Simulation summary

We ran HSE06 on r2SCAN+rVV10 geometries on a free-standing (001) slab of polar orthorhombic (Pca21) ZrO<sub>2</sub> with 6 cation layers (polar along c, F⁻ addition (positive face) paired with O-to-F exchange (negative face), 1 of each per cell, in-plane area 27 Å²) (remark: not checked against measurements; rough, as the bare film leaves this phase) and found that its energy change from the bare film (per pair of charges put on the faces, taking up HF and giving off H2O, negative if favorable) is -1.109 eV. We ran LDA on r2SCAN+rVV10 geometries on a free-standing (011) slab of polar orthorhombic (Pca21) HfO<sub>2</sub> with 8 cation layers (polar axis: c, surface substitution: one O by 2 F, substitutions per face: 3, cell area: 37 Å²) (remark: not checked against measurements; includes the effect of the field from its faces' net charge; the bare film is only metastable) and found that its energy change from the bare film (per O replaced by 2 F, taking up HF and giving off H2O, negative if favorable) is -2.134 eV. When a free-standing (101) slab of tetragonal (P42/nmc) Hf<sub>0.5</sub>Zr<sub>0.5</sub>O<sub>2</sub> with 5 cation layers (3.6 × 3.6 × 5.2 Å indexing cell, Hf,Zr alternating planes, 2 N for 3 O, 1× on each face per 45 Å²) is calculated with PBEsol on r2SCAN+rVV10 geometries (remark: not checked against measurements; the bare film is only metastable; it may have no barrier to the lower form; only metastable), the energy change from the bare film (per 3 O replaced by 2 N, taking up NH3 and giving off H2O, negative if favorable) is 4.487 eV.